Calculated properties

crystal & symmetry & theory & mean atomic volume [Å^3/atom] \\
\hline
InBN2 & P3m1 & PET-OMAD-S (machine-learned potential) & 10.5 \\
TiSi2O6 & C222 & rigid-ion Morse (force field) & 15.5 \\